Computed values

W5RhIr4 [P4/mmm]
functional: r2SCAN meta-GGA
mean net atomic charge of W from Bader analysis: 0.87 e
mean net atomic charge of Rh from Bader analysis: -0.71 e
mean net atomic charge of Ir from Bader analysis: -0.91 e

CoSb3(PO4)6 [P1]
functional: r2SCAN+U
electron DOS effective mass: 11 m_e
effective density of states in the conduction band at 300 K: 9.5e+20 cm^-3
energy of the next same-spin conduction band above the lowest conduction band: 0.04 eV
spin splitting between the conduction band edges: 1.48 eV
hole effective mass: 21 m_e
hole DOS mass m_dh: 7.4 m_e